Simulation summary

Within r²SCAN with HSE06 band edges, a Si substitutional on B in Tm3B5O12 (Pmna) (site 4h at 0 0.46 0.85, in the growth that favours it most) is found to have a formation energy ΔE_f with the Fermi level at the center of the bandgap of 0.13 eV.
Within r²SCAN+rVV10, the (010) surface of Cu(NH3)2Br (C2/c) (ending in 2 H over H2Br, from the bulk band edges) is found to have an E_vac − E_VBM of 3.88 eV.
The (11-20) surface of Co3Mn4 (R-3) (a half layer of Mn termination above MnCo) was studied in r2SCAN meta-GGA, where its specific surface energy equals 2.51 J m⁻².
A neutral Zr vacancy in Zr2ON2 (P1) (site 1a at 0.0 0.5 0.49, Zr-rich) was studied in r2SCAN meta-GGA, where its formation enthalpy equals 9.42 eV.
Within r2SCAN meta-GGA, the (100) surface of Sr2GeF8 (C2/m) (Sr termination above 3 F, from the bulk band edges) is found to have an E_vac − E_VBM of 6.80 eV.
Within HSE06 hybrid DFT, C6H4Ag2N4 (P21/c) is found to have a calculated monolayer band gap of 4.38 eV.
Within r2SCAN meta-GGA, the (001) surface of BiLuO3 (Pnma) (2 O termination above O) is found to have a specific surface energy of 0.95 J m⁻².
The (010) surface of PrMoO4Br (P-1) (ending in O over Br) was studied in r2SCAN meta-GGA (remark: 4f levels left out), where its isotropic part of the surface stress tensor (positive for tension) equals 0.5 N/m.
CuRhBa4 (P2/m) was studied in r²SCAN+rVV10, where its exfoliation energy (E_exf) equals 31.3 meV Å⁻², its energy of exfoliation equals 188 meV/atom, its monolayer density of states at the Fermi level equals 0.90 per eV per atom, its work function of the layer equals 2.33 eV and its net moment μ_net of the free-standing layer equals 0.39 μB per formula unit.
Within HSE06 hybrid DFT, the (01-12) surface of Sr3B2O6 (R-3c) (O termination above Sr, from the bulk band edges) is found to have an E_vac − E_VBM of 6.07 eV.
Within r²SCAN+rVV10 with HSE06 band edges, an Ag substitutional on W in 2H-WSe2 (P6_3/mmc) (remark: further charges may be stable) is found to have a ZPL energy for electron capture by the 0 charge state of 0.82 eV, a Franck–Condon shift for electron capture at charge 0 of 0.08 eV, a peak photon energy emitted if electron capture by the 0 charge state is radiative of 0.74 eV and a full width at half maximum of the emission band at 300 K for electron capture at charge 0 of 0.15 eV.
S on As's site in Cd2SiAs4 (Pnma) (site 4c at 0.1 0.25 0.96) was studied in r²SCAN with HSE06 band edges (remark: further charges may be stable), where its transition level ε(+/0) measured down from the CBM equals 0.02 eV.